Computed values

According to r2SCAN meta-GGA, RuSi (space group Pm-3m, #221) (in shear on (123) along [11-1], other stresses relaxed) has a distance between the Ru-Si neighbours that the load stretches most (at 0% shear strain) of 2.523 Å, a distance between the Ru-Si neighbours that the load stretches most (at 1.4% shear strain) of 2.542 Å, a distance between the Ru-Si neighbours that the load stretches most (at 3.5% shear strain) of 2.571 Å, a distance between the Ru-Si neighbours that the load stretches most (at 7% shear strain) of 2.624 Å and a distance between the Ru-Si neighbours that the load stretches most (at 10.5% shear strain) of 2.684 Å.